{"compound": "Fe4MnTi5", "space_group": "P4/mmm", "method": "r2SCAN meta-GGA", "states at the Fermi level per eV per atom of its element (Ti 3d)": 0.18, "states at the Fermi level per eV per atom of its element (Mn 3d)": 0.91, "states at the Fermi level per eV per atom of its element (Fe 3d)": 0.19}
{"compound": "CuLa2Si", "space_group": "Amm2", "method": "r2SCAN meta-GGA", "states at the Fermi level per eV per atom of its element (La 5d)": 0.88, "states at the Fermi level per eV per atom of its element (La 4f)": 0.072, "states at the Fermi level per eV per atom of its element (Cu 3d)": 0.082, "states at the Fermi level per eV per atom of its element (Si 3p)": 0.26}
{"compound": "ZnCuPtMg3Y3", "space_group": "P-6", "method": "r2SCAN meta-GGA", "states at the Fermi level per eV per atom of its element (Y 4d)": 1.34, "states at the Fermi level per eV per atom of its element (Pt 5d)": 0.13, "states at the Fermi level per eV per atom of its element (Cu 3d)": 0.075, "states at the Fermi level per eV per atom of its element (Zn 3d)": 0.013}
{"compound": "Pt15Pd4Rh", "space_group": "P4/mmm", "method": "r2SCAN meta-GGA", "states at the Fermi level per eV per atom of its element (Rh 4d)": 1.64, "states at the Fermi level per eV per atom of its element (Pd 4d)": 1.45, "states at the Fermi level per eV per atom of its element (Pt 5d)": 1.43}
{"compound": "Ti3WNi2", "space_group": "P4/mmm", "method": "r2SCAN meta-GGA", "states at the Fermi level per eV per atom of its element (Ti 3d)": 1.14, "states at the Fermi level per eV per atom of its element (W 5d)": 0.65, "states at the Fermi level per eV per atom of its element (Ni 3d)": 0.71}
{"compound": "GaTlGeTe3", "space_group": "Cmcm", "method": "r2SCAN+rVV10", "states at the Fermi level per eV per atom of its element (Te 5s)": 0.00, "states at the Fermi level per eV per atom of its element (Te 5p)": 0.016}
{"compound": "VAlMg30O32", "space_group": "P4/mmm", "method": "r2SCAN+U", "states at the Fermi level per eV per atom of its element (Al 3p)": 0.008, "states at the Fermi level per eV per atom of its element (V 3d)": 0.061, "states at the Fermi level per eV per atom of its element (O 2p)": 0.006}
{"compound": "W3NbTa6", "space_group": "P21/m", "method": "r2SCAN meta-GGA", "states at the Fermi level per eV per atom of its element (Ta 5d)": 0.80, "states at the Fermi level per eV per atom of its element (Nb 4d)": 1.01, "states at the Fermi level per eV per atom of its element (W 5d)": 0.75}